First-principles data

N on Si's site with added H near the interface of pseudomorphic Si0.75Ge0.25 on Si(001), 0.3 Å into the Si from interface 1
functional: r2SCAN
remark: one site in one model; not checked against measurements
binding energy (positive if bound) relative to interstitial H 6.8 Å into the Si (Fermi level at the VBM of Si0.75Ge0.25): 1.94 eV
binding energy (positive if bound) relative to interstitial H 6.8 Å into the Si (Fermi level at mid-gap of Si0.75Ge0.25): 2.22 eV
binding energy (positive if bound) relative to interstitial H 6.8 Å into the Si (Fermi level at the CBM of Si0.75Ge0.25): 1.80 eV